Simulation summary

formula; space group; system; method; remark; result
Cu3Au-type ScIr3; -; -; rSCAN; -; "N(E) within ~0.2 eV of E_F 0.983 states/eV per atom; ⟨v_F⟩ 4.075 10⁵ m/s"
La2AsTe; P63/mmc; -; rev-vdW-DF2; -; N(E) within ~0.2 eV of E_F 0.535 states/eV per atom
NiTe2; Cmcm; -; rVV10; -; "N(E) within ~0.2 eV of E_F 0.575 states/eV per atom; relative energy vs. the R-3m polymorph 7.35 meV atom⁻¹"
BaCu3O4; Cmmm; -; PBEsol; -; "N(E) within ~0.2 eV of E_F 0.338 states/eV per atom; spin polarisation of the electronic states near the Fermi level 1.69 %"
Zr2V2C3N; R-3m; fixed Ti2V2C3N cell; r2SCAN+SOC; -; N(E) within ~0.2 eV of E_F 0.365 states/eV per atom
VB3; R-3m; -; LDA (VWN); -; N(E) within ~0.2 eV of E_F 0.170 states/eV per atom
CoNi2CuSn4; P3m1; +1.12% shear, axes [0001] and [11-20]; rVV10; -; N(E) within ~0.2 eV of E_F 0.588 states/eV per atom
MgCd3; Pmmn; -; LAK; -; N(E) within ~0.2 eV of E_F 0.244 states/eV per atom
Ta2W3; R-3m; -4.5% strain along the [0001] axis, no transverse cell relaxation; LAK; -; N(E) within ~0.2 eV of E_F 0.483 states/eV per atom
ZrRhGa; P-6m2; -; WC; -; "N(E) within ~0.2 eV of E_F 0.742 states/eV per atom; ⟨v_F⟩ 4.381 10⁵ m/s"
PdAg2Te; Cmcm; -; r2SCAN; -; N(E) within ~0.2 eV of E_F 0.111 states/eV per atom
6R-TaSe2; R3m; (0001) in-plane biaxial strain of -0.5%; rVV10; -; "N(E) within ~0.2 eV of E_F 0.662 states/eV per atom; energy difference ΔE with respect to the unstrained lattice 0.615 meV atom⁻¹; direction-averaged in-plane stress σ_ip (positive for tension) -0.834 GPa"
TaPt3; Pm-3m; -; LDA; -; "N(E) within ~0.2 eV of E_F 1.301 states/eV per atom; ⟨v_F⟩ 2.508 10⁵ m/s; modulus of rigidity (Hill average) 89.46 GPa; aggregate Young's modulus Y (VRH) 245.1 GPa; C11 428.5 GPa; C12 257.4 GPa"
BaAuZn2Pb; I4mm; -; r2SCAN; -; "N(E) within ~0.2 eV of E_F 0.382 states/eV per atom; modulus of rigidity (Hill average) 22.05 GPa; aggregate Young's modulus Y (VRH) 58.20 GPa; C11 103.0 GPa; C12 14.98 GPa; C13 43.42 GPa"
Sr5Ag; P4/mmm; (100) in-plane biaxial strain of +1%; HISS; -; "N(E) within ~0.2 eV of E_F 0.989 states/eV per atom; energy difference ΔE with respect to the unstrained lattice 1.019 meV atom⁻¹; direction-averaged in-plane stress σ_ip (positive for tension) 0.309 GPa"
Mn4PdPt; Amm2; fixed Mn4PdNi cell; r2SCAN; doubtful; "N(E) within ~0.2 eV of E_F 0.735 states/eV per atom; spin polarisation of the electronic states near the Fermi level 13.17 %; max. atomic spin moment m_s 2.606 μB"